Compound, System, Theory, Remark, Result
Sc-doped wurtzite GaN with Sc on 25% of cation sites, "(0001) film at -1% biaxial strain, one quasi-random Ga36Sc12N48 cell, uniform polarization reversal through the layered hexagonal structure", r2SCAN, not checked against measurements, "switching barrier Eb 440.7 meV per formula unit; energy offset of the reversed-polarization state from the starting state, without dopant migration 1.9 meV per formula unit"
orthorhombic Pca2_1 HfO2 with Y and Ge on 12.5% and 6.25% of the cation sites and compensating V_O on 3.12% of the O sites, "stress-free, one quasi-random Hf26Y4Ge2O62 cell, uniform polarization reversal with the polar and spacer layers swapping roles", LDA, not checked against measurements, "switching barrier Eb 35.8 meV per formula unit; energy offset of the reversed-polarization state from the starting state, without dopant migration 22.1 meV per formula unit; Ps = ΔP/2 along the c axis 43.2 μC/cm²"
ZrO2 (polar orthorhombic Pca2₁) doped with Yb on 6.25% of the cation sublattice and charge-balanced by vacancies on 1.56% of O sites, "stress-free, one quasi-random Zr30Yb2O63 cell, uniform polarization reversal through the tetragonal structure", r2SCAN+rVV10, not checked against measurements, "switching barrier Eb 29.7 meV per formula unit; energy offset of the reversed-polarization state from the starting state, without dopant migration 9.9 meV per formula unit; Ps = ΔP/2 along the c axis 48.6 μC/cm²"
wurtzite GaN with O on 6.25% of the anion sites and compensating vacancies on 2.08% of the cation sites, "stress-free, Ga47N45O3 cell, lowest unconstrained path found for polarization reversal in 48 formula units", HSE06 on r2SCAN+rVV10 geometries, not checked against measurements, switching barrier Eb 102.7 meV per formula unit
Pca2₁ HfO2 with Sc on 6.25% and Nb on 6.25% of the cation sites, "stress-free, one quasi-random Hf28Sc2Nb2O64 cell, uniform polarization reversal with oxygen crossing the cation planes, through Pbcm", PBEsol, not checked against measurements, "switching barrier Eb 158.3 meV per formula unit; energy offset of the reversed-polarization state from the starting state, without dopant migration 1.2 meV per formula unit; Ps = ΔP/2 along the c axis 67.7 μC/cm²"
orthorhombic Pca2_1 Hf0.5Zr0.5O2 with Al and Sc on 6.25% and 6.25% of the cation sites and compensating V_O on 3.12% of the O sites, "stress-free, one quasi-random Hf14Zr14Al2Sc2O62 cell, lowest unconstrained path found for polarization reversal in 32 formula units", HSE06 on r2SCAN+rVV10 geometries, not checked against measurements; a more distorted form of the stress-free polar phase is lower; its saddle is one of uniform reversal, switching barrier Eb 41.6 meV per formula unit
orthorhombic Pca2_1 HfO2 with Al and Ti on 12.5% and 6.25% of the cation sites and compensating V_O on 3.12% of the O sites, "stress-free, one quasi-random Hf26Al4Ti2O62 cell, uniform polarization reversal with the polar and spacer layers swapping roles", PBEsol, not checked against measurements; the polar phase is strongly distorted; the band's highest image may be no saddle, switching barrier Eb 38.6 meV per formula unit
Pca2₁ ZrO2 with Gd on 6.25% and Nb on 6.25% of the cation sites, "stress-free, one quasi-random Zr28Gd2Nb2O64 cell, uniform polarization reversal through the tetragonal structure", LDA, not checked against measurements, "switching barrier Eb 28.0 meV per formula unit; energy offset of the reversed-polarization state from the starting state, without dopant migration -3.6 meV per formula unit; Ps = ΔP/2 along the c axis 55.9 μC/cm²"
Mg-Hf co-doped wurtzite AlN with 8.33% Mg and 8.33% Hf on the cation sites, "stress-free, one quasi-random Al40Mg4Hf4N48 cell, uniform polarization reversal through the layered hexagonal structure", PBEsol, not checked against measurements, "switching barrier Eb 121.7 meV per formula unit; energy offset of the reversed-polarization state from the starting state, without dopant migration 4.3 meV per formula unit; Ps = ΔP/2 along the c axis 122.9 μC/cm²"
Sc-doped wurtzite AlN with Sc on 16.7% of cation sites, "(0001) film at -3% biaxial strain, one quasi-random Al40Sc8N48 cell, lowest unconstrained path found for polarization reversal in 48 formula units", HSE06 on r2SCAN+rVV10 geometries, not checked against measurements, switching barrier Eb 80.0 meV per formula unit
Hf0.5Zr0.5O2 (polar orthorhombic Pca2₁) doped with Sm on 6.25% of the cation sublattice and charge-balanced by vacancies on 1.56% of O sites, "stress-free, one quasi-random Hf15Zr15Sm2O63 cell, lowest unconstrained path found for polarization reversal in 32 formula units", r2SCAN+rVV10, not checked against measurements, switching barrier Eb 41.1 meV per formula unit
Sn-doped polar orthorhombic Hf0.5Zr0.5O2 (Pca2₁) with Sn on 18.8% of cation sites, "stress-free, one quasi-random Hf13Zr13Sn6O64 cell, lowest unconstrained path found for polarization reversal in 32 formula units", r2SCAN, not checked against measurements; the saddle is unconfirmed, switching barrier Eb 7.4 meV per formula unit
Hf0.5Zr0.5O2 (polar orthorhombic Pca2₁) doped with Mg on 3.12% of the cation sublattice and charge-balanced by vacancies on 1.56% of O sites, "(001) film at -2% biaxial strain, one quasi-random Zr16Hf15MgO63 cell, uniform polarization reversal with oxygen crossing the cation planes, through Pbcm", r2SCAN+rVV10, not checked against measurements, "switching barrier Eb 128.9 meV per formula unit; energy offset of the reversed-polarization state from the starting state, without dopant migration 0.8 meV per formula unit; Ps = ΔP/2 along the c axis 65.1 μC/cm²"
w-Al0.75Sc0.25N with Zn at 12.5% of the metal sites and charge-balancing vacancies at 4.17% of the N sites, "stress-free, one quasi-random Al30Sc12Zn6N46 cell, lowest unconstrained path found for polarization reversal in 48 formula units", r2SCAN, not checked against measurements, switching barrier Eb 53.5 meV per formula unit
polar orthorhombic (Pca21) Hf0.5Zr0.5O2 with Ti on 6.25% of the cation sites, "(111) film at +2% biaxial strain, one quasi-random Hf15Zr15Ti2O64 cell, uniform polarization reversal with the polar and spacer layers swapping roles", HSE06 on r2SCAN+rVV10 geometries, "not checked against measurements; may be too low, as this method's own top may lie elsewhere; another path to the same state is lower", switching barrier Eb 11.1 meV per formula unit
HfO2 (polar orthorhombic Pca2₁) doped with Sc on 6.25% of the cation sublattice and charge-balanced by vacancies on 1.56% of O sites, "stress-free, one quasi-random Hf30Sc2O63 cell, lowest unconstrained path found for polarization reversal in 32 formula units", HSE06 on r2SCAN+rVV10 geometries, not checked against measurements, switching barrier Eb 63.3 meV per formula unit
In-doped wurtzite GaN with In on 33.3% of cation sites, "(0001) film at -1% biaxial strain, one quasi-random Ga32In16N48 cell, lowest unconstrained path found for polarization reversal in 48 formula units", LDA, not checked against measurements, switching barrier Eb 117.7 meV per formula unit
wurtzite AlN with Ca on 4.17% of the cation sites and Hf on 4.17% of the cation sites, "stress-free, one quasi-random Al44Ca2Hf2N48 cell, lowest unconstrained path found for polarization reversal in 48 formula units", LDA, not checked against measurements, switching barrier Eb 80.5 meV per formula unit
orthorhombic Pca2_1 HfO2 with La and Sc on 6.25% and 6.25% of the cation sites and compensating V_O on 3.12% of the O sites, "stress-free, one quasi-random Hf28La2Sc2O62 cell, uniform polarization reversal through the tetragonal structure", r2SCAN, "not checked against measurements; the tetragonal structure is no minimum here, so the path may pass by others", "switching barrier Eb 74.5 meV per formula unit; energy offset of the reversed-polarization state from the starting state, without dopant migration 42.3 meV per formula unit; Ps = ΔP/2 along the c axis 43.4 μC/cm²"
ferroelectric Pca21-phase ZrO2 with uncompensated V_O (3.12% of O sites), "stress-free, Zr32O62 cell, uniform polarization reversal through the tetragonal structure", r2SCAN, not checked against measurements, "switching barrier Eb 42.0 meV per formula unit; energy offset of the reversed-polarization state from the starting state, without dopant migration 0.1 meV per formula unit; Ps = ΔP/2 along the c axis 53.7 μC/cm²"
wurtzite AlN with Lu on 4.17% of the cation sites, "stress-free, one quasi-random Al46Lu2N48 cell, lowest unconstrained path found for polarization reversal in 48 formula units", r2SCAN, not checked against measurements, switching barrier Eb 82.3 meV per formula unit
Pca2₁ HfO2 with 6.25% La on cation sites and 3.12% F on anion sites, "stress-free, one quasi-random Hf30La2O62F2 cell, uniform polarization reversal with oxygen crossing the cation planes, through Pbcm", LDA, not checked against measurements, "switching barrier Eb 164.7 meV per formula unit; energy offset of the reversed-polarization state from the starting state, without dopant migration 6.5 meV per formula unit; Ps = ΔP/2 along the c axis 67.2 μC/cm²"
Pca2₁ ZrO2, "(001) film at +2% biaxial strain, uniform polarization reversal with oxygen crossing the cation planes, through Pbcm", r2SCAN+rVV10, not checked against measurements, switching barrier Eb 137.0 meV per formula unit; Ps = ΔP/2 along the c axis 70.0 μC/cm²
Lu-doped wurtzite AlN with Lu on 25% of cation sites, "stress-free, one quasi-random Al36Lu12N48 cell, uniform polarization reversal through the layered hexagonal structure", r2SCAN, not checked against measurements, "switching barrier Eb 201.9 meV per formula unit; energy offset of the reversed-polarization state from the starting state, without dopant migration 7.8 meV per formula unit; Ps = ΔP/2 along the c axis 115.1 μC/cm²"
Pca2₁ Hf0.5Zr0.5O2, "(001) film at -2% biaxial strain, one quasi-random Hf16Zr16O64 cell, uniform polarization reversal with oxygen crossing the cation planes, through Pbcm", HSE06 on r2SCAN+rVV10 geometries, not checked against measurements, switching barrier Eb 170.1 meV per formula unit
Hf0.5Zr0.5O2 (polar orthorhombic Pca2₁) doped with Ca on 3.12% of the cation sublattice and charge-balanced by vacancies on 1.56% of O sites, "(001) film at +2% biaxial strain, one quasi-random Zr16Hf15CaO63 cell, uniform polarization reversal with the polar and spacer layers swapping roles", r2SCAN, not checked against measurements, "switching barrier Eb 10.6 meV per formula unit; energy offset of the reversed-polarization state from the starting state, without dopant migration 7.9 meV per formula unit; Ps = ΔP/2 along the c axis 39.6 μC/cm²"
Si-doped polar orthorhombic Hf0.5Zr0.5O2 (Pca2₁) with Si on 6.25% of cation sites, "(111) film at -1% biaxial strain, one quasi-random Hf15Zr15Si2O64 cell, lowest unconstrained path found for polarization reversal in 32 formula units", HSE06 on r2SCAN+rVV10 geometries, not checked against measurements; the path passes a structure below both polar states, switching barrier Eb 4.1 meV per formula unit
HfO2 (polar orthorhombic Pca2₁) doped with Fe on 6.25% of the cation sublattice and charge-balanced by vacancies on 1.56% of O sites, "stress-free, one quasi-random Hf30Fe2O63 cell, lowest unconstrained path found for polarization reversal in 32 formula units", HSE06 on r2SCAN+rVV10 geometries, not checked against measurements, switching barrier Eb 56.3 meV per formula unit
orthorhombic Pca2_1 HfO2 with La and Al on 6.25% and 6.25% of the cation sites and compensating V_O on 3.12% of the O sites, "stress-free, one quasi-random Hf28La2Al2O62 cell, uniform polarization reversal with the polar and spacer layers swapping roles", r2SCAN, not checked against measurements; the polar phase is strongly distorted; includes an atom's hop to another site, "switching barrier Eb 26.8 meV per formula unit; energy offset of the reversed-polarization state from the starting state, without dopant migration 6.6 meV per formula unit; Ps = ΔP/2 along the c axis 40.4 μC/cm²"
Ti-doped polar orthorhombic HfO2 (Pca2₁) with Ti on 18.8% of cation sites, "stress-free, one quasi-random Hf26Ti6O64 cell, uniform polarization reversal with oxygen crossing the cation planes, through Pbcm", r2SCAN+rVV10, not checked against measurements, "switching barrier Eb 120.3 meV per formula unit; energy offset of the reversed-polarization state from the starting state, without dopant migration -1.7 meV per formula unit; Ps = ΔP/2 along the c axis 70.6 μC/cm²"
wurtzite AlN with B on 4.17% of the cation sites, "(0001) film at -3% biaxial strain, one quasi-random Al46B2N48 cell, lowest unconstrained path found for polarization reversal in 48 formula units", HSE06 on r2SCAN+rVV10 geometries, not checked against measurements, switching barrier Eb 94.4 meV per formula unit
Sn-doped polar orthorhombic Hf0.5Zr0.5O2 (Pca2₁) with Sn on 6.25% of cation sites, "stress-free, one quasi-random Hf15Zr15Sn2O64 cell, uniform polarization reversal with oxygen crossing the cation planes, through Pbcm", PBEsol, not checked against measurements, "switching barrier Eb 151.6 meV per formula unit; energy offset of the reversed-polarization state from the starting state, without dopant migration 0.5 meV per formula unit; Ps = ΔP/2 along the c axis 68.6 μC/cm²"